Simulation summary

1. anatase TiO2 with 1 Zn for Ti and 2 Sb for Ti in 8 formula units, lowest arrangement found, stress-free, space group P2, the ideal anatase cell's axes a ≤ b: r2SCAN+rVV10 (remark: not checked against measurements; includes local shifts around the defects) mean Ti polar displacement along the a axis 0.012 angstrom, mean Ti polar displacement ⟨ub⟩ 0.012 angstrom, average c-axis polar displacement of titanium atoms 0.000 angstrom, P_ionic from formal oxidation states 1.8 μC cm⁻²
2. dissociation of Ru(TMM)(CO)2* into Ru(CO)2* and TMM* on Ru(0001), tmm: trimethylenemethane: rev-vdW-DF2 (remark: this method puts whole depositions too far uphill) energy change of the surface reaction, each species adsorbed on its own -0.47 eV
3. tetragonal P42/nmc Hf0.5Zr0.5O2 with Ce substituting 3.12% of the cations, 0 GPa, Zr16Hf15CeO64 quasirandom supercell, single configuration: PBEsol shortest pseudocubic lattice parameter 5.068 angstrom, middle pseudocubic lattice parameter 5.069 angstrom, longest edge of the pseudocubic cell 5.181 angstrom
4. gas-phase DEA reaction MnOBr + e⁻ → MnO⁻ + Br: r2SCAN-D4//ωB97X-D3(BJ) (remark: not checked against measurements) thermodynamic threshold (T = 0 K) 1.87 eV
5. zinc blende carborundum, magnesium incorporated on the carbon sublattice (Mg_C), 1×10²⁰ cm⁻³ defects in the +4 charge state, Mg displaced on relaxation into an interstitial–vacancy-like pair, without phonon–carrier scattering: PBEsol (partly with r2SCAN force constants) + T-matrix and Boltzmann transport (remark: the same calculation in r2SCAN missed its lab check on dopants that give free carriers; may not be converged in the phonon mesh; from a small supercell, whose images affect the defect strongly) phonon thermal conductivity at room temperature with the defect's mass mismatch but unchanged force constants 431 W/m-K
6. AlN(0001) fully covered by NH2 and NH3 in a 3:1 ratio, one per top Al site, reaction N-H* + Hf(OiPr)4 → N-Hf(OiPr)3* + iPrOH (Hf(OiPr)4 = tetraisopropoxohafnium), surface cell area 1.00 nm², p = 10 Pa: transition-state theory on HSE06-D3(BJ)//r2SCAN+rVV10 (remark: r2SCAN+rVV10 missed its lab check on sticking probabilities; a lower path may exist; crowded by its periodic images; the polar slab has an unscreened field) log10 of the site-normalised net rate (s⁻¹) at 150 °C, parallel reactions not considered -0.5, log10 of the site-normalised net rate (s⁻¹) at 250 °C, parallel reactions not considered -1.4, log10 of the site-normalised net rate (s⁻¹) at 350 °C, parallel reactions not considered -2.1, log10 of the site-normalised net rate (s⁻¹) at 450 °C, parallel reactions not considered -2.6
7. amorphous In-Ga-Zn oxide (In:Ga:Zn = 1:4:1), O atom (bonded to 1 In and 2 Ga; 2.62 Å from the defect) at interstitial H (charge +1; as a hydroxyl; nearest metals Ga at 2.4 Å, Ga at 2.5 Å, Ga at 2.6 Å, Ga at 2.6 Å and In at 2.7 Å): r2SCAN (remark: such values missed their lab check; a learned potential made the glass) C_Q(¹⁷O) 5.11 MHz, quadrupolar asymmetry parameter ηQ 0.34
8. a 2-atom Ta cluster on bare TiC(100), lowest form found, unreacted with the surface: RPBE (remark: the same calculation in r2SCAN+rVV10 missed its lab check) island binding energy per atom with respect to well-separated adatoms (> 0 if bound) 0.31 eV, detachment energy of one atom to an isolated adatom 0.62 eV, per-atom energy with the bulk metal as zero 2.15 eV, Eb/n relative to isolated gas-phase atoms (positive = bound) 5.33 eV